HSE06 predicts that Cu on Ti's site in anatase TiO2 [I41/amd] (charge +1, spin 2, about Cs symmetry, nucleus: Cu with 6 O at 1.94 to 2.04 Å, part of the defect and with the most spin) (remark: transition-metal guests' couplings missed their lab check; a lower, rearranged state exists; much of the isotropic part may be the PAW potential's error; the orbital term is left out, and may be large) has a ⁶³Cu A-tensor eigenvalue with the smallest absolute value of -153 MHz, a middle-magnitude principal ⁶³Cu HFCC of -162 MHz, a ⁶³Cu principal hyperfine coupling constant (largest in magnitude) of -170 MHz and a core-polarization contribution to the isotropic hyperfine coupling constant of ⁶³Cu of -83.4 MHz.